## ReTe₄W (space group P-1), 2D form, 1L
HSE06+D3(BJ) results
remark: doubtful: it includes the strain energy of another functional's geometry
formation energy: 0.09 eV/atom

## AsCuSe₂ (space group Pnma)
optB86b-vdW results
remark: doubtful: it includes the strain energy of another functional's geometry
formation energy: -0.09 eV/atom
experiment: AsCuSe2 (phase not stated): formation enthalpy -73.8 kJ/mol (298 K, EMF)

## BaPt₂Zn₄ (space group P4₂/mnm)
MACE-MPA-0 (machine-learned potential) results
formation energy: -0.53 eV/atom

## CoHf₆In₂ (space group P-62m)
DFT-PBEsol results
formation energy: -0.25 eV/atom

## CaPtP (space group P63/mmc)
mBEEF results
remark: doubtful: it includes the strain energy of another functional's geometry
formation energy: -1.19 eV/atom

## Ca4Pd2N (space group I4/mmm)
PET-OMat-S (machine-learned potential) results
formation energy: -0.64 eV/atom

## AgSn₄ (space group Ccce)
DFT-PBEsol results
formation energy: -0.02 eV/atom

## C₃GeSi₄ (space group Pmc2₁)
DFT-HSE06 results
formation energy: 0.06 eV/atom

## ilmenite-type SnTiO3 (space group R-3), sheet, 1 layer
MACE-MPA-0 (machine-learned potential) results
remark: doubtful: it includes the strain energy of another functional's geometry
formation energy: -2.48 eV/atom

## SiTeV (space group P4/nmm), 2D form, 1L
PET-MAD-S 1.6 (machine-learned potential) results
remark: doubtful: it includes the strain energy of another functional's geometry
formation energy: -0.38 eV/atom

## Al₂Co₃Nb (space group P4/mmm)
DFT-PBEsol results
formation energy: -0.46 eV/atom

## Ag₂Mn₂Se₆Ti (space group P-31m)
MS1 results
remark: doubtful: it includes the strain energy of another functional's geometry
formation energy: -0.56 eV/atom

## Ge₂MoZr₂ (space group P4/mbm)
TM results
formation energy: -0.82 eV/atom

## Ag₂MgS₄Ti (space group I-4)
DFT-PBEsol results
formation energy: -0.84 eV/atom

## Cl₆NbRb (space group R-3m)
MS-B86bl results
remark: doubtful: it includes the strain energy of another functional's geometry
formation energy: -1.43 eV/atom

## As₆OsRu₈ (space group R-3)
DFT-HSE06 results
remark: doubtful: it includes the strain energy of another functional's geometry
formation energy: -0.20 eV/atom